| Formula | Symmetry | Method | Result |
|---|---|---|---|
| MgCu₂Rb₃Cl₉ | P-3m1, No. 164 | DFT-HSE06 | calculated minimum direct energy gap 1.10 eV |
| Cs2As2OF10 | P21/m | DFT-HSE06 | calculated minimum direct energy gap 6.79 eV; calculated electronic band gap E_g with SOC included 6.77 eV |
| LuGeO₃Cl | C2/m, No. 12 | DFT-r2SCAN | calculated minimum direct energy gap 4.77 eV |
| Cu₂MgP₄ | Fddd, No. 70 | DFT-HSE06 | calculated minimum direct energy gap 0.92 eV; calculated electronic band gap E_g with SOC included 0.67 eV |